Calculated properties

Sc2P (P4/nmm) | PBEsol | formation energy: -1.12 eV/atom
Zr3NbGa2C2 (P3m1, #156) | PBEsol | bulk modulus: 148 GPa
MnCoTe (F-43m), -1.5% uniaxial strain along [111] | r²SCAN | magnetic moment: 1.33 μB/atom
SrCuO2 (Cmcm) | PBEsol+DMFT | largest lasting moment of a d shell in the paramagnet: 0.794 μB | largest instantaneous moment of a d shell: 0.922 μB
NiZrO3 (R-3), +0.5% biaxial strain in the (10-10) plane | PBEsol+DMFT | largest lasting moment of a d shell in the paramagnet: 1.884 μB | largest instantaneous moment of a d shell: 1.918 μB
MoAu5 (Cmmm, #65) | SevenNet-0 (machine-learned potential) (remark: not the ground state) | bulk modulus: 139 GPa
In2BNP2 (Cm) | PET-MAD-S 1.6 (machine-learned potential) | shear modulus (Hill average): 53.53 GPa | Young's modulus (Hill average): 136.9 GPa | Poisson's ratio (Hill average): 0.279 | longitudinal speed of sound in a polycrystal: 5.817 km/s | transverse speed of sound in a polycrystal: 3.223 km/s | elastic Debye temperature: 415.8 K
MgCd2Zn (Fm-3m, #225) | PET-OMAD-S (machine-learned potential) (remark: without LO-TO splitting) | highest zone-center phonon: 205 cm-1
ZrHfMo (P3m1, #156) | PBEsol (remark: doubtful) | mean Fermi velocity: 3.338 10⁵ m/s
AgCu3O2 (P2, #3) | r²SCAN | formation energy: -0.42 eV/atom
Zr4AuSnC2 (P-6m2, #187) | r²SCAN | resistivity at 300 K: 57.1 μΩ cm
InGa2P3 (Cmc21, #36) | r²SCAN | static dielectric constant: 11.6